Computed values

Compound	Symmetry	Case	Theory	Energy of formation [eV per atom]	measured
LaY	R3m	-	DFT-r2SCAN	0.00	-
Cd4SSe2Te	I-42m, no. 121	-	DFT-HSE06	-0.71	-
CaO6SnTi2	Amm2, no. 38	-	DFT-r2SCAN	-2.97	-
BaFe2O5Y	Pmma, no. 51	-	r2SCAN+U	-2.61	-
Cu2HgSeSiTe3	Cm, no. 8	-	r2SCANh	-0.24	-
alpha-OSn	P4/nmm, no. 129	-	DFT-HSE06	-1.21	formation enthalpy = -285.8 kJ/mol, or -1.481 eV/atom (298 K)
ZrVW	Imma	no spin	DFT-r2SCAN	-0.07	-
F48Hf7Sn8Zr	Fm-3m, no. 225	-	r2SCAN0	-3.45	-
As3LaNi4O12	P1, no. 1	-	r2SCAN+U+rVV10	-1.59	-
Ta16CdC8As7	P-6m2	-	DFT-r2SCAN	-0.60	-
Li6Pt2Sn	R-3m, no. 166	-	DFT-r2SCAN	-0.53	-
CeTe	Fm-3m	-	r2SCAN+rVV10	-1.69	formation enthalpy = -72 kcal/mol (298 K)
Bi8CuO28Si7	P1, no. 1	-	r2SCANh	-2.03	-
Fe6SiSn	P4/mmm, no. 123	-	DFT-r2SCAN	-0.03	-
C6HfNb5	C2/m, no. 12	-	DFT-r2SCAN	-0.72	-
AlCHfTa	P-6m2, no. 187	-	DFT-r2SCAN	-0.69	-
GaMg2N4P	Pmn21, no. 31	-	DFT-HSE06	-0.87	-
Zn8RuTa7O28	P1	-	DFT-r2SCAN	-2.41	-
Ba3La8SbF32	P1	-	PBE0	-4.11	-
GePbSe2	Pmc21, no. 26	-	optB86b-vdW	-0.37	-
As4MgSn2Zn	I-4, no. 82	-	r2SCAN+rVV10	-0.32	-
Ti2InC	P63/mmc	-	r2SCAN+rVV10	-0.81	-
Bi2OS2	P4/nmm	-	r2SCAN+D4	-0.78	-
cation-ordered orthorhombic N2TiZn	-	-	DFT-r2SCAN	-1.06	-
Ba7O48RhTa16	P-31m, no. 162	-	DFT-PBEsol	-2.92	-
Cu2Te3Y	C2/m, no. 12	-	r2SCAN+rVV10	-0.69	-
BaLa2Te3	P-3m1, no. 164	-	r2SCAN+rVV10	-1.92	-
La7O48Sb8Ti8Y	P312, no. 149	-	DFT-HSE06	-2.70	-
Ag7BaCl12	Im-3, no. 204	-	r2SCAN+rVV10	-0.99	-
Cs2K4O5Zn2	C2/m, no. 12	-	DFT-r2SCAN	-1.43	-
Mg8Mn3O11	R-3m, no. 166	-	r2SCAN+U+rVV10	-2.75	-
L12 Fe3Ni	-	-	DFT-r2SCAN	0.02	-